DFT results

When antiperovskite Cr3GaN (Pm-3m) (no spin) is calculated with r²SCAN, the formation energy is -0.11 eV per atom.
We ran GGA-PBE on Cu2Ir4B3 (Amm2) and found that its magnetic moment is 0.00 μB per atom.
When Sc3Pt2Rb3S10 (Cm) is calculated with r2SCAN+rVV10, the volume is 24.8 Å³ per atom.
When Ti2MnBr6 (C2/m) is calculated with r2SCAN+U+rVV10, the density is 4.30 g/cm³ and the energy above competing phases is -1 meV/atom.